First-principles data

| Crystal | Symmetry | Functional | Remark | Total magnetic moment per atom [μB/atom] |
|---|---|---|---|---|
| CaMgGaSiAs | P3m1 | DFT-r2SCAN | - | 0.00 |
| hexagonal Sr$_2$PtO$_4$ | P$\bar{6}$2m, #189 | DFT-r2SCAN | - | 0.00 |
| hexagonal Ba$_2$Sr$_3$Rh$_9$P$_7$ | P$\bar{6}$, #174 | DFT-r2SCAN | - | 0.00 |
| Co2FeN3 | Imm2 | DFT-r2SCAN | - | 0.26 |
| NiZnGe | P63/mmc | DFT-r2SCAN | - | 0.00 |
| tetragonal Y$_4$Bi$_2$O | I4/mmm, #139 | r2SCAN+rVV10 | - | 0.00 |
| tetragonal TiFeSb | P4$_2$/mmc, #131 | DFT-r2SCAN | the magnetic order is undecided | 0.31 |
| TaSbO4F2 | P-1 | DFT-r2SCAN | - | 0.00 |
| tetragonal Hf$_2$ZrO$_6$ | P4$_2$/nmc, #137 | DFT-HSE06 | - | 0.00 |
| triclinic Li$_4$Cu(C$_6$H$_4$O$_3$N)$_4$(OH)·3H$_2$O | P1, #1 | r2SCAN+D4 | - | 0.00 |
| Mo3Ge2Si4 | I4/mmm | DFT-r2SCAN | - | 0.00 |
| tetragonal W$_8$TcSi | P4/nmm, #129 | DFT-r2SCAN | - | 0.00 |
| orthorhombic SrHf$_2$O$_5$ | Amm2, #38 | DFT-r2SCAN | - | 0.00 |
| rhombohedral SrLa$_3$Al$_8$ | R3m, #160 | DFT-r2SCAN | - | 0.00 |
| AgMg2AlTe4 | I-4 | DFT-r2SCAN | - | 0.00 |
| monoclinic AgVTeO$_5$ | P2$_1$/c, #14 | r2SCAN+rVV10 | - | 0.00 |
| triclinic AgVMoO5(TeO3) | P-1 | DFT-r2SCAN | - | 0.00 |
| orthorhombic BOBr | Pnma, #62 | rev-vdW-DF2 | - | 0.00 |
| tetragonal GaZr$_4$Sn$_3$Te$_4$ | P$\bar{4}$2m, #111 | DFT-r2SCAN | - | 0.00 |
| monoclinic Zn2RuCl6 | C2/m, monoclinic | r2SCAN+rVV10 | - | 0.00 |
| cubic NaBiTe$_2$ | Fd$\bar{3}$m, #227 | DFT-r2SCAN | - | 0.00 |
| rhombohedral Tl$_3$AsSe$_3$ | R3m, #160 | r2SCAN+rVV10 | - | 0.00 |
| monoclinic LiRh$_3$O$_6$ | P2/m, #10 | DFT-r2SCAN | the magnetic order is undecided | 0.07 |
| orthorhombic Mo$_{41}$C$_{38}$ | Imm2, #44 | DFT-PBEsol | - | 0.00 |